formula; system; theory; remark; result
bare In0.5Ga0.5As(110) surface; "surface As atom (bonded to Ga and In, and to N of the adsorbate; 1.2 Å above the adsorbate-free surface's top heavy atom) beside reacted NF3 (split into F2N (on As) and F (on Ga and In)), adsorbed at an areal density of 0.69/nm²"; r2SCAN ΔSCF on r2SCAN+rVV10 geometries; "its lab check passed, but had no case like this; the alloy is an ordered stand-in; its calibration, in a metal, may not carry over; other products may be lower"; As 3d5/2 core ionization energy (relative to the vacuum level of the surface with no adsorbate, calibrated using one experimental peak) 46.03 eV
clean m-HfO2(001); As atom (bonded to 3 H, and to Hf of the surface) of intact adsorbed AsH3, adsorbed at an areal density of 0.95/nm²; r2SCAN ΔSCF on r2SCAN+rVV10 geometries; "its lab check passed, but had no case like this; the surface is metastable, as it has a lower form; its calibration, in a metal, may not carry over"; As 3d5/2 core ionization energy (relative to the vacuum level of the surface with no adsorbate, calibrated using one experimental peak) 48.78 eV
bare GaAs(110) surface; "surface As atom (bonded to 2 Ga, and to O of the adsorbate; 1.2 Å above the adsorbate-free surface's top heavy atom) beside intact adsorbed O2, adsorbed at an areal density of 0.74/nm²"; HSE06 ΔSCF on r2SCAN+rVV10 geometries; "its lab check passed, but had no case like this; its calibration, in a metal, may not carry over; a bond of the surface opens"; As 3d5/2 core ionization energy (relative to the vacuum level of the surface with no adsorbate, calibrated using one experimental peak) 46.53 eV
bare Cu(111); As atom (bonded to 3 N, and to Cu of the surface) of intact adsorbed As(NMe2)3, coverage 1.14 per nm²; PBEsol ΔSCF on r2SCAN+rVV10 geometries; "its lab check passed, but had no case like this; its calibration, in a metal, may not carry over"; As 3d5/2 core-level binding energy relative to E_F (calibrated against one experimental peak) 43.03 eV
bare W(110); As atom (bonded to 3 H, and to W of the surface) of intact adsorbed AsH3, coverage 0.88 per nm²; r2SCAN ΔSCF on r2SCAN+rVV10 geometries; "its lab check passed, but had no case like this; its calibration, in a metal, may not carry over; at best metastable, as a reacted form is lower"; As 3d5/2 core-level binding energy relative to E_F (calibrated against one experimental peak) 42.43 eV